triclinic Ir2Cu2Ag2Ni [No. 1], P1 order with 46% unlike pairs by r2SCAN meta-GGA => volume 13.8 Å³/atom
tetragonal Co3Ru3WTi [No. 115], -1% biaxial strain in the (100) plane by DFT (PBEsol) => volume 12.4 Å³/atom
tetragonal GaLuH4F2 [No. 139] by r2SCAN meta-GGA => volume 14.4 Å³/atom
monoclinic C6H10Te6 [No. 5], at 6 GPa by rVV10 => volume 13.2 Å³/atom